First-principles data

Y3Cu3Ga8 (space group C2/m) was studied in r²SCAN, where its interband part of Im ε(ω) at a photon energy of 3 eV equals 18 and its interband part of Im ε(ω) at a photon energy of 5 eV equals 8.0. BaSrMgCl₆ (space group P-31c, No. 163) was studied in r2SCAN+rVV10, where its electron density-of-states effective mass equals 0.43 m0, its conduction-band effective DOS at room temperature equals 7.1e+18 per cm³, its E_CB2 − E_CB1 equals 0.72 eV, its mh* equals 5.9 m0, its density-of-states mass md* for holes equals 11 m0 and its effective DOS Nv (T = 300 K) equals 9.6e+20 per cm³. La₂Pd₉Bi (space group P4/mmm, No. 123) was studied in r²SCAN, where its average Bader charge of La equals 1.48 e, its average Bader charge of Pd equals -0.40 e and its average Bader charge of Bi equals 0.68 e. KMoF₆ (space group Immm, No. 71) was studied in r2SCAN+U, where its minimum molybdenum–fluorine bond distance d_min equals 1.88 Å and its minimum potassium–fluorine bond distance d_min equals 2.61 Å. Mg₂ZrGa (space group P4/mmm, No. 123) was studied in r²SCAN, where its absolute value of the nuclear quadrupole coupling constant of zirconium equals 13.6 MHz, its highest-frequency Zr NQR line equals 4.08 MHz, its EFG Vzz (Ga) equals 8.05 ×10²¹ V/m², its EFG asymmetry (Ga) equals 0.00, its absolute value of the nuclear quadrupole coupling constant of gallium equals 33.3 MHz and its highest-frequency Ga NQR line equals 16.6 MHz. Within r2SCAN+rVV10, CdBiSb (space group P1) is found to have a DOS at EF of 0.41 per eV per atom. As₂Se₂S (space group C2/m, No. 12) was studied in r2SCAN+rVV10, where its modulus of rigidity equals 19.8 GPa, its Young's modulus of elasticity equals 47.0 GPa, its Poisson's ratio (μ) equals 0.19, its volumetric mass density equals 4.76 g/cm3, its bulk modulus B equals 19.9 GPa and its universal anisotropy index A^U equals 2.2. Within r²SCAN, EuNpO₃ (space group Pnma, No. 62) is found to have a cohesive energy Ec of 6.45 eV per atom, a volumetric mass density of 9.31 g/cm3 and a DFT+SOC formation energy of -3.433 eV per atom. Within r²SCAN, BaMg₂Cu (space group Cmcm, No. 63) is found to have an absolute value of the nuclear quadrupole coupling constant of magnesium of 5.33 MHz, a highest-frequency Mg NQR line of 1.52 MHz, an EFG Vzz (Cu) of 4.47 ×10²¹ V/m², an EFG asymmetry (Cu) of 0.52, an absolute value of the nuclear quadrupole coupling constant of copper of 23.8 MHz and a highest-frequency Cu NQR line of 12.4 MHz. Within r2SCAN+U+rVV10, MgNiBr₄ (space group R-3m, No. 166) is found to have an enthalpy of formation of -1.18 eV per atom. LaYGaAl (space group F-43m, No. 216) was studied in r²SCAN, where its Re εr at 633 nm wavelength equals -5.8 and its imaginary part of the dielectric function at 633 nm equals 28. Within r2SCAN+rVV10, RbCuAuBr₆ (space group P1, No. 1) is found to have an effective mass of electrons of 11.00 m0. Sc₂C (space group P-3m1, No. 164) was studied in r²SCAN, where its reflectivity (450 nm) equals 29 %, its reflectivity (550 nm) equals 32 %, its reflectivity (633 nm) equals 36 % and its reflectivity (650 nm) equals 37 %. Within r²SCAN, Ti₃Bi (space group Pm-3n, No. 223) is found to have a mean Bader atomic volume of titanium of 15.0 Å3 and a mean Bader atomic volume of bismuth of 30.1 Å3. Within r2SCAN+U, Cu₂CrO₄ (space group I4₁/amd, No. 141) is found to have a magnetic moment per atom of 0.00 μ_B/atom. HfCuAu (space group P4/mmm, No. 123) was studied in r²SCAN, where its modulus of rigidity equals 39.2 GPa, its Young's modulus of elasticity equals 109 GPa, its Poisson's ratio (μ) equals 0.39, its volumetric mass density equals 14.6 g/cm3, its bulk modulus B equals 159 GPa and its universal anisotropy index A^U equals 12. Within r2SCAN+rVV10, C₁₀H₆Cl₆CuN₂ (space group C2/c, No. 15) is found to have a hole mass along the a-axis of 4.9 m0 and an effective hole mass parallel to b of 15 m0. Within r²SCAN, NiPd₆Pt₂ (space group C2/m, No. 12) is found to have an average volume per atom of 14.7 Å^3/atom. Within r2SCAN+rVV10, K₂CrAs₂ (space group Ibam, No. 72) is found to have a Cr local moment of 2.63 Bohr magnetons and an As local moment of -0.23 Bohr magnetons. Within r²SCAN, Ni₆SnSb (space group P4/mmm, No. 123) is found to have an average Bader charge of Ni of -0.15 e, an average Bader charge of Sn of 0.56 e and an average Bader charge of Sb of 0.34 e. La4Te2S3 (space group Cmce) was studied in r2SCAN+rVV10, where its Re εr at 633 nm wavelength equals 5.8 and its imaginary part of the dielectric function at 633 nm equals 1.9. Within r²SCAN, Mg₂RuO₄ (space group P4₁22, No. 91) is found to have a slope of ln(magnetic moment) vs. ln(volume) of 0.06 and a bulk modulus B of 164 GPa. Ba₃In (space group P6₃/mmc, No. 194) was studied in r²SCAN, where its C_abs/V of a small sphere in water (400–700 nm) equals 24 μm²/μm³ and its C_abs/V of a small sphere in water (700–1350 nm) equals 7.1 μm²/μm³. Within r²SCAN, YScPtAg (space group P4mm) is found to have a N(EF) including spin-orbit coupling of 0.74 per eV per atom. Within r²SCAN, Ni₄Ga₃Si (space group R3, No. 146) is found to have a minimum nickel–silicon bond distance d_min of 2.26 Å and a minimum nickel–gallium bond distance d_min of 2.40 Å. Cr3GaC2 (space group P63/mmc) was studied in r²SCAN, where its DOS at EF equals 0.51 per eV per atom. Ba5(BO3)3F (space group Pnma) was studied in r2SCAN shifted to the HSE06 gap, where its direct absorption edge (α = 1 μm⁻¹) equals 6.31 eV, its calculated optical absorption onset relative to Eg equals 0.63 eV, its direct absorption edge (α = 10 μm⁻¹) equals 7.03 eV, its coefficient of direct absorption for 589 nm light equals 0.00 per μm and its ideal solar cell efficiency for a 0.5 μm thick absorber with direct absorption only equals 0.0 %. Li₄Y₃PuSe₈ (space group R-3m, No. 166) was studied in r²SCAN, where its average volume per atom equals 23.5 Å^3/atom. Within r²SCAN, ZrCoH₃ (space group Cmcm, No. 63) is found to have a mean Bader atomic volume of zirconium of 12.4 Å3, a mean Bader atomic volume of cobalt of 12.4 Å3 and a mean Bader atomic volume of hydrogen of 5.0 Å3. Within r²SCAN, MgNiRuP₂ (space group I-4m2, No. 119) is found to have an EFG Vzz (Mg) of -0.48 ×10²¹ V/m², an EFG asymmetry (Mg) of 0.00, an absolute value of the nuclear quadrupole coupling constant of magnesium of 2.32 MHz, a highest-frequency Mg NQR line of 0.697 MHz, an EFG Vzz (Ni) of -1.74 ×10²¹ V/m² and an EFG asymmetry (Ni) of 0.00. La₂MgZn₄Ge₃ (space group P-4m2, No. 115) was studied in r²SCAN, where its ρλ along the worst axis equals 36.7 ×10⁻¹⁶ Ω m². Within r2SCAN shifted to the HSE06 gap, SrTi(AsO₄)₂ (space group P-3, No. 147) is found to have an index of refraction at 589 nm for light polarized perpendicular to the c-axis of 1.91 and a refractive index along the c axis at 589 nm of 1.93.